When Pd3TaTeSe7 (space group Pm) (+2.4% strain applied along the [001] axis) is calculated with DFT-LDA, the density of states N(E) averaged over approximately EF ± 0.4 eV is 0.403 states/eV per atom.

We ran r2SCAN meta-GGA on ordered Hf0.5Zr0.5Pt6In (space group I4/mmm) (+3% equibiaxial strain in (110)) and found that its density of states N(E) averaged over approximately EF ± 0.4 eV is 0.472 states/eV per atom, its strain energy Es is 21.23 meV/atom and its mean in-plane stress σ∥ (positive = tensile) is 6.574 GPa.

When YTiAu6 (space group P1) is calculated with r2SCAN meta-GGA, the density of states N(E) averaged over approximately EF ± 0.4 eV is 0.475 states/eV per atom.

When ZrNbAl6 (space group Amm2) is calculated with r2SCAN meta-GGA, the density of states N(E) averaged over approximately EF ± 0.4 eV is 0.483 states/eV per atom.

We ran HSE06 hybrid DFT on Cu2ZnSnS4 (copper zinc tin sulfide) (space group Ama2) and found that its density of states N(E) averaged over approximately EF ± 0.4 eV is 0.115 states/eV per atom.

When Fe3Mn2Pt4Cu3 (space group P2/m) is calculated with GGA-PBEsol, the density of states N(E) averaged over approximately EF ± 0.4 eV is 0.923 states/eV per atom, the spin polarization near EF is -11.29 % and the largest local spin magnetic moment μ_spin is 3.107 μ_B.

When Ba4AgAu2Bi (space group R3m) (25% unlike-species pairs, R3m ordering) is calculated with GGA-PBEsol, the density of states N(E) averaged over approximately EF ± 0.4 eV is 0.566 states/eV per atom and the ΔE relative to the R-3m configuration is -2.978 meV/atom.

When YBa2Ag3O6 (space group P4/mmm) (at 4 GPa) is calculated with GGA-PBEsol, the density of states N(E) averaged over approximately EF ± 0.4 eV is 0.106 states/eV per atom.